In2S3 [I41md] was studied in r2SCAN+rVV10 and r2SCAN (remark: signs depend on the cell's orientation), where its piezoelectric strain tensor component d15 equals -13.0 pC/N, its piezoelectric strain tensor component d31 equals -4.4 pC/N and its piezoelectric strain tensor component d33 equals 5.7 pC/N. Mobile holes (h⁺) in nitrate of potash phase IV [Pnma] was studied in HSE06 + spin-orbit coupling (remark: The holes are so heavy that they may hop rather than move in bands, which the calculation assumes), where its thermoelectric power at 900 K and a carrier density of 1e+18 cm⁻³ equals 863 uV/K, its thermoelectric power at 900 K and a carrier density of 1e+19 cm⁻³ equals 665 uV/K, its thermoelectric power at 900 K and a carrier density of 1e+20 cm⁻³ equals 466 uV/K and its thermoelectric power at 900 K and a carrier density of 1e+21 cm⁻³ equals 266 uV/K. β-La2WO6 [P212121] was studied in r2SCAN meta-GGA, where its hole Fröhlich parameter αh equals 9.06 and its average ħω_LO equals 61 meV. Within r2SCAN+rVV10, BiInS [C2/m] is found to have a phonon free energy at 50 K of 23 meV per atom, a phonon free energy at 100 K of 16 meV per atom, a phonon free energy at 200 K of -12 meV per atom, a phonon free energy at 298 K of -50 meV per atom, a phonon free energy at 600 K of -213 meV per atom and a phonon free energy at 1000 K of -488 meV per atom. Within r2SCAN + spin-orbit coupling, Pd3S [Cmcm] (remark: The undoped crystal's own electrons and holes change the coefficient by 10 μV/K or more up to 10²¹ per cm³ at 300 K, up to 10²¹ at 600 K and up to 10²¹ at 900 K, and the second set's often at heavier doping and lower temperature too. Those values, of which some even have their sign reversed, hang on the overlap, and on giving electrons and holes the same relaxation time. r2SCAN can close a real gap. HSE06 gives these bands no gap) is found to have an intrinsic a-axis conductivity normalised by the relaxation time τ at 300 K of 250 ×10¹⁸ per Ω m s, an intrinsic a-axis conductivity normalised by the relaxation time τ at 600 K of 250 ×10¹⁸ per Ω m s, an intrinsic a-axis conductivity normalised by the relaxation time τ at 900 K of 250 ×10¹⁸ per Ω m s, a relaxation-time-normalized electrical conductivity of the undoped crystal parallel to the b axis at 300 K of 77 ×10¹⁸ per Ω m s, a relaxation-time-normalized electrical conductivity of the undoped crystal parallel to the b axis at 600 K of 97 ×10¹⁸ per Ω m s and a relaxation-time-normalized electrical conductivity of the undoped crystal parallel to the b axis at 900 K of 120 ×10¹⁸ per Ω m s. Within HSE06 + spin-orbit coupling, electron carriers in AgIn3P2Te2 [P-4m2] is found to have a thermoelectric power at 600 K and a carrier density of 1e+18 cm⁻³ of -267 uV/K and a thermoelectric power at 600 K and a carrier density of 1e+19 cm⁻³ of -110 uV/K. Within HSE06 + spin-orbit coupling, Sr3Si2As4 [C2/c] is found to have a σ/τ (undoped, 900 K) of 0.00092 ×10¹⁸ per Ω m s. Mobile holes (h⁺) in moganite (silicon(IV) oxide) [C2/c] was studied in r2SCAN + spin-orbit coupling (remark: The holes are so heavy that they may hop rather than move in bands, which the calculation assumes), where its thermoelectric power at 300 K and a carrier density of 1e+18 cm⁻³ equals 765 uV/K, its thermoelectric power at 300 K and a carrier density of 1e+19 cm⁻³ equals 567 uV/K, its thermoelectric power at 300 K and a carrier density of 1e+20 cm⁻³ equals 371 uV/K and its thermoelectric power at 300 K and a carrier density of 1e+21 cm⁻³ equals 191 uV/K.